HSE06 predicts that monoclinic Zr4Ir3Co (space group Pm, no. 6) has a density of states within about 0.4 eV of the Fermi level of 0.468 states/eV per atom. r2SCAN predicts that a neutral Co-on-vanadium antisite defect (Co_V) in tetragonal VCo2Ga3 (space group P4/mmm, no. 123) (24-atom simulation cell) (remark: doubtful: the result may have an error that comes from the set-up or the analysis) has a mean outward shift of the defect site's first shell of neighbours of -0.011 Å. r2SCAN predicts that a (110)-oriented cubic MnCoPtGa surface (space group F-43m, no. 216) (4.2 Å thick) has a density of states within about 0.2 eV of the Fermi level of 0.551 states/eV per atom, a spin polarisation near the Fermi level of -18.31 % and a largest spin moment on one atom of 3.997 μB. vdW-DF2 predicts that a neutral As vacancy (next to 4 Ga) in Ga5AlAs2Sb4 (space group Cm) (36-atom cell, from the pure elements) (remark: doubtful: it includes the strain energy of another functional's geometry) has a formation energy of 1.05 eV.